{"compound": "amorphous SiO₂ film surface with an areal OH density of 4.1/nm²", "system": "reaction O-H* + SiH2I2 → O-SiHI2* + H2, lateral cell area 1.45 nm², under 10 Pa of gas", "method": "transition-state theory on rev-vdW-DF2//r2SCAN+rVV10", "remark": "this method missed its lab check on sticking probabilities; one patch of a glass that a learned potential made; the slab has a lower form; with estimated vibrations", "log10 of the site-normalised net rate (s⁻¹) at 150 °C, parallel reactions not considered": -9.3, "log10 of the site-normalised net rate (s⁻¹) at 250 °C, parallel reactions not considered": -7.8, "log10 of the site-normalised net rate (s⁻¹) at 350 °C, parallel reactions not considered": -6.7, "log10 of the site-normalised net rate (s⁻¹) at 450 °C, parallel reactions not considered": -5.9}